formula  space group  system  theory  result
BaSr2Zn  P4mm  (110) surface, 8.5 Å film  PET-OMAD-S (machine-learned potential)  E_surf 0.32 J/m²
PbMgF6 (11-20) surface  R-3, no. 148  slab thickness = 13.3 Å  LDA  conduction band minimum below the vacuum level 6.98 eV